Simulation summary

According to PBEsol, PdNi₃Ge₄ in Pm, monoclinic (under 1.5 GPa) has a density of states within about 0.2 eV of the Fermi energy of 0.337 states/eV per atom.
At the r2SCAN level, LiMn₁₁O₁₇ in R3m, rhombohedral shows a highest spin moment of any atom of 4.420 Bohr magnetons.
According to PBE, MgGeAs₂ in Pna2₁, orthorhombic has a heat of formation of -0.3 eV atom⁻¹.
According to r2SCAN, MnZnO₃ in R32, rhombohedral (-1.5% (0001) biaxial strain) has a net magnetic moment μ of 0.0 μB per atom.
According to SCAN, BaTaO₃ in Pm-3m, cubic (remark: doubtful: it includes the strain energy of another functional's geometry) has a heat of formation of -3.1 eV atom⁻¹.
According to PBEsol, Sn3HfO8 in P2 has a heat of formation of -2.2 eV atom⁻¹.
According to r2SCAN+rVV10, MgSnSeTe in P-6m2 has a density of states within about 0.2 eV of the Fermi energy of 0.520 states/eV per atom.
According to PBEsol, Zr₂GeSiO₈ in I-4, tetragonal ((110)-plane biaxial strain: +3%, cell clamped out of plane) has a strain energy of 27.14 meV atom⁻¹ and an average in-plane normal stress (+ tensile, − compressive) of 13.23 GPa.